DFT results

rock-salt ZrN, r2SCAN-relaxed structure | LAK | product of bulk resistivity and electron mean free path, ρ₀λ, for constant mean free path: 6.70 ×10⁻¹⁶ Ω m²
free-standing (010) slab of polar orthorhombic (Pca21) HfO2 with 7 cation layers, polar axis along c, clean surfaces | r2SCAN+rVV10 (remark: not checked against measurements) | layer-averaged bond length for cation layer 1 (layer 1 at the face with the higher vacuum level): 2.075 Å | layer-averaged bond length for cation layer 2 (layer 1 at the face with the higher vacuum level): 2.127 Å | layer-averaged bond length for cation layer 3 (layer 1 at the face with the higher vacuum level): 2.135 Å | layer-averaged bond length for cation layer 4 (layer 1 at the face with the higher vacuum level): 2.134 Å | layer-averaged bond length for cation layer 5 (layer 1 at the face with the higher vacuum level): 2.130 Å | layer-averaged bond length for cation layer 6 (layer 1 at the face with the higher vacuum level): 2.138 Å
Cu [Fm-3m], Mg_Cu-B_i pair, cell with 108 lattice sites, defect–defect distance 2.90 Å, 3 bridging host atoms, B 6-fold coordinated to Cu | r²SCAN (remark: not checked against measurements; the lone B has another site of nearly the same energy) | E_b (positive if bound): 0.190 eV
an isolated pair of neutral Be and Pb atoms, lowest electronic state found, relative to the separate atoms | scalar-relativistic Hartree-Fock (remark: not checked against measurements; lacks spin-orbit coupling, which matters here) | E_int at R = 0.8 Å: 127.6 eV | E_int at R = 0.9 Å: 81.67 eV | E_int at R = 1 Å: 53.84 eV | E_int at R = 1.1 Å: 36.35 eV | E_int at R = 1.2 Å: 25.04 eV | E_int at R = 1.3 Å: 17.50 eV
N1 Ti2 [P42/mnm], V_N–F complex, F at a site neighboring 6 Ti | r²SCAN (remark: not checked against measurements) | binding energy E_b between the vacancy and the F interstitial (zero-point vibrations omitted, positive if binding is favourable): 0.73 eV | binding energy E_b between the vacancy and the F interstitial (zero-point vibrations included, positive if binding is favourable): 0.72 eV
free-standing (101) slab of polar orthorhombic (Pca21) Hf0.5Zr0.5O2 with 12 cation layers, polar along c, Hf and Zr ordered in alternate layers, positive face with 3 adsorbed H2O minus 1 H⁺, negative face with 3 adsorbed H2O plus 1 H⁺, all per 37 Å² | r2SCAN+rVV10 (remark: not checked against measurements) | specific surface energy (mean of both faces, relative to the crystal and free H2O at 0 K): -0.09 J/m^2 | E_form from bulk monoclinic P21/c and free molecular H2O at 0 K: 22.2 meV per cation | energy of the parent bulk crystal relative to the bulk monoclinic (P21/c) phase: 38.7 meV per cation | reaction energy ΔE_rxn for H2O uptake (per cell, bare-film reference, negative if downhill): -11.084 eV
manganese adatom on aluminum (111) | r2SCAN+rVV10 | d_TS(ad–Al), shortest, lowest-barrier hop: 2.60 Å | saddle-point height over the outermost atom of the clean surface, lowest-energy hopping path: 2.03 Å | abs(μ_spin) on the adatom (Hirshfeld, easiest-hop saddle): 4.75 Bohr magnetons
hexagonal BaTiS3 [P63/mmc], r2SCAN structure | r2SCAN + Boltzmann transport with a constant relaxation time (remark: this method missed its lab check on Hall coefficients for a constant mean free path; its Fermi surface is small, so slight doping could change this greatly; it has a gap, or nearly one, in some functional, so may be no metal; a component's sign depends on the scattering that is assumed; may not be converged) | low-field ordinary Hall constant at 295 K for a field applied along the a direction (positive if hole-like): -242 ×10⁻¹⁰ m³/C | low-field ordinary R_H (295 K, H ∥ c): -137 ×10⁻¹⁰ m³/C | orientationally averaged weak-field ordinary Hall coefficient at 295 K: -207 ×10⁻¹⁰ m³/C
CH3N(CH2)CH3* + O* -> CH3N(CH)CH3* + OH* on W (110) | rev-vdW-DF2 (remark: not checked against measurements) | surface reaction energy ΔE, each adsorbate in its own cell: 0.79 eV
wurtzite-structure Al0.83Sc0.17N with 16.7% of its cation sites occupied by La, zero stress, one Al32Sc8La8N48 special quasirandom structure (SQS) | LDA | ε_11^S (static, ⊥ c): 13.02 | clamped static relative permittivity along the c axis: 16.37
gas-phase dissociation SnCl2(OiPr) → SnCl2 + OiPr | PBE0-D3(BJ)//ωB97X-D3(BJ) (remark: not checked against measurements) | bond dissociation energy (BDE) at 0 K: 1.35 eV
gas-phase Rh(O)H fragmenting into RhO and atomic hydrogen | B2GP-PLYP-D3(BJ)//ωB97X-D3(BJ) (remark: not checked against measurements) | bond dissociation energy (BDE) at 0 K: 2.48 eV
polar Pca2₁ phase of HfO2 with 6.25 cat.% Y and 6.25 cat.% Nb, stress-free, one Hf28Y2Nb2O64 SQS, monodomain, 1 = long axis, 3 = polarization direction with fluorite as the nonpolar reference | LDA (remark: not checked against measurements) | d33: -2.7 pm/V | d31: -1.6 pm/V | d32: -1.8 pm/V | d15: -1.7 pm/V | d24: 8.2 pm/V | piezoelectric strain coefficient d33,f of a laterally clamped film, along c: -3.90 pm/V
layered hexagonal AlN doped with 8.33 cat% B, held flat, epitaxially strained to the (0001) plane of the wurtzite phase at +2% biaxial strain, single Al44B4N48 SQS | r²SCAN (remark: not checked against measurements) | energy relative to the wurtzite film: 289.8 meV per formula unit
amorphous Si3N4 with 4.3 NH2 and 4.3 NH per nm², reaction PhCOOH → C7H5O2* + H* (by O-H scission, opening one of the surface's Si-N bonds; PhCOOH = benzoic acid), 1.16 nm² cell, gas at 10 Pa | transition-state theory on optB88-vdW//r2SCAN+rVV10 (remark: r2SCAN+rVV10 missed its lab check on sticking probabilities; its edge-sharing tetrahedra may be unusually reactive; one patch of a glass that a learned potential made; the product can fall back, so it assumes a further step that takes 1 s; the saddle covers only part of the step; the slab has a lower form; with estimated vibrations) | log10 of net reaction events per site per second at 150 °C, disregarding competing reactions: 1.7 | log10 of net reaction events per site per second at 250 °C, disregarding competing reactions: -0.8 | log10 of net reaction events per site per second at 350 °C, disregarding competing reactions: -3.0 | log10 of net reaction events per site per second at 450 °C, disregarding competing reactions: -4.5
elementary step SiH3N(CH3)2* → N(CH3)2* + SiH3* on Ni-terminated δ-phase Ni2Si(100) (b < a < c setting) | harmonic transition-state theory on r2SCAN+rVV10//rev-vdW-DF2 (remark: the same calculation in rev-vdW-DF2 missed its lab check on barriers; it probably has a faster way to split) | log10 k_f(200 °C) in s⁻¹: 3.0 | log10 k_f(300 °C) in s⁻¹: 4.7 | log10 k_f(400 °C) in s⁻¹: 6.0 | log10 of the reverse rate constant in s⁻¹ at 300 °C, per site at unit coverages: 1.2 | log10 of the reaction probability per gas-surface collision at 300 °C: 0.0